Computed values

indium zinc oxide (amorphous, 1 In per 1 Zn), In atom (bonded to 5 O and 1 H; to 5 O without the defect; 2.16 Å from the defect) at interstitial H (charge -1; as H on metal; nearest metals In at 1.9 Å, Zn at 2.0 Å, In at 2.2 Å, In at 3.0 Å and In at 3.4 Å) by HSE06 on r²SCAN geometries (remark: such values missed their lab check, which had only other elements; a learned potential made the glass; usually not the lowest form at this charge; includes a lasting rearrangement of the glass) => C_Q(¹¹⁵In) -198 MHz
In-Ga-Zn oxide (amorphous, 2:3:1 metal atomic ratio), In atom (bonded to 5 O; 3.16 Å from the defect) at an O vacancy holding one H (charge +1; as H on metal; the missing O was bonded to 1 In, 1 Ga and 1 Zn; nearest metals In at 1.7 Å, Zn at 2.1 Å, Ga at 2.4 Å, In at 3.2 Å and In at 3.4 Å) by r²SCAN (remark: such values missed their lab check, which had only other elements; a learned potential made the glass; includes a lasting rearrangement of the glass; the sign means little, as η is near 1) => C_Q(¹¹⁵In) -141 MHz, EFG asymmetry parameter η 0.93
indium gallium oxide (amorphous, 2 In per 1 Ga), In atom (bonded to 6 O at 2.07 to 2.65 Å), defect-free, quenched sample 5 by HSE06 on r²SCAN geometries (remark: such values missed their lab check, which had only other elements; a learned potential made the glass) => C_Q(¹¹⁵In) 335 MHz
indium zinc oxide (amorphous, 5 In per 1 Zn), In atom (bonded to 5 O; to 6 O without the defect; 2.26 Å from the defect) at an O vacancy (charge +2; the missing O was bonded to 3 In; nearest metals In at 2.3 Å, In at 2.5 Å, In at 3.2 Å, In at 3.6 Å and In at 3.7 Å) by r²SCAN (remark: such values missed their lab check, which had only other elements; a learned potential made the glass; includes a lasting rearrangement of the glass) => C_Q(¹¹⁵In) 296 MHz, EFG asymmetry parameter η 0.61